Simulation summary

Zr2N2Se [P63/mmc], -0.5% biaxial strain in the (0001) plane by HISS (remark: without LO-TO splitting) → highest zone-center phonon 694 cm⁻¹
zinc-blende CdS [F-43m], +2% uniaxial strain along [110], other dimensions held by PBEsol → energy relative to the unstrained cell 2.717 meV/atom, uniaxial stress, positive in tension 1.774 GPa
Ba2HfS4 [No. 139], -1.5% biaxial strain in the (001) plane by r2SCAN → energy relative to the unstrained cell 5.690 meV/atom, mean in-plane stress, positive in tension -2.281 GPa
BaMgPt2Si [I-4m2] by TM → formation energy -0.66 eV per atom
Rb3TaSe2Po2 [Fmm2] by r2SCAN → static dielectric constant 7.6
Ca3MgC8 [No. 71] by PET-OMAD-S (machine-learned potential) → highest zone-centre vibration of the computed cell 1978 cm⁻¹
SrTaPt [P4/nmm] by r2SCAN → density 10.01 g/cm³, mean distance to the nearest neighbour 2.847 Å, lattice constant a 4.664 Å, lattice constant c 7.070 Å, mean distance from the Ta site to its 4 nearest neighbours 2.595 Å
ZnC4H4Se2S2 [No. 5] by PBEsol (remark: doubtful) → electron effective mass 1.61 electron masses
CaSn2S3 [No. 139] by HISS → volume 24.1 Å³ per atom
Cd4SnGeO8 [C2/m], +1.5% biaxial strain in the (010) plane, other dimensions held by PBEsol (remark: without LO-TO splitting) → highest zone-center phonon 589 cm⁻¹
Mg3Zr [No. 123] by r2SCAN → phonon-limited resistivity at 300 K 14.8 μΩ cm
Rh2Zn4GeSi [P-6m2] by PBEsol → lowest optical phonon at the zone centre (negative if imaginary) 75.81 cm⁻¹, resistivity from phonons at 300 K (in the basal plane) 13.23 μΩ cm, resistivity from phonons at 300 K (along c) 98.61 μΩ cm, electron-phonon coupling constant λ 0.457, electrons' mean free path at 300 K 8.922 nm
Ga2BAlN3P [Pm] by PBEsol → formation energy -0.67 eV per atom
ScZr2NbO8 [I-4] by SevenNet-0+D3(BJ) (machine-learned potential) → elastic constant C11 343.4 GPa, elastic constant C12 136.1 GPa, elastic constant C13 87.29 GPa, elastic constant C33 283.6 GPa, elastic constant C44 24.35 GPa
B5N3PAs [No. 44], at 4 GPa by GW (G0W0 from HSE06) → theoretical band gap 1.55 eV
MoCo3Si4 [No. 146] by GFN1-xTB (tight binding) → volume 13.0 Å³ per atom
NaHgSbTe4 [No. 82] by HSE12s → elastic constant C33 14.75 GPa, elastic constant C44 4.17 GPa, Poisson's ratio (Hill average) 0.359, longitudinal speed of sound in a polycrystal 1.823 km/s, transverse speed of sound in a polycrystal 0.855 km/s, elastic Debye temperature 82.99 K
TaB2 [No. 59] by r2SCAN → electron-phonon coupling constant λ 0.761, electrons' mean free path at 300 K 4.088 nm
ordered Ga0.5Al0.5BSb2 [No. 25], +1% biaxial strain in the (001) plane by PET-OMat-S (machine-learned potential) → energy relative to the unstrained cell 1.504 meV/atom, mean in-plane stress, positive in tension 1.005 GPa
HfTi2C2N [P3m1] by LDA (VWN) → density of states within about 0.2 eV of the Fermi level 0.225 states/eV per atom
Ti4RuCu [No. 123] by PET-OMat-S (machine-learned potential) → lowest optical phonon at the zone centre (negative if imaginary) 103.4 cm⁻¹
Cs2TaSCl5 [I4mm] by rev-vdW-DF2 → hole mass (harmonic mean over directions) 1.862 m_e
FrLuS2 [No. 194] by PBEsol → elastic constant C13 26.36 GPa, elastic constant C33 100.9 GPa, elastic constant C44 26.59 GPa, Poisson's ratio (Hill average) 0.248, longitudinal speed of sound in a polycrystal 3.504 km/s, transverse speed of sound in a polycrystal 2.028 km/s
Ba3Hf2ZrO9 [No. 65] by r2SCAN (remark: doubtful) → hole mass (harmonic mean over directions) 1.282 m_e